Simulation summary

1. CoO [P63/mmc], element: Co: PBEsol+U+V (U and V by linear response) fundamental gap from Hubbard-corrected PBEsol (PBEsol+U+V) 2.59 eV
2. Cs2PtAs2 [P21/c]: r²SCAN theoretical energy band gap 0.4 eV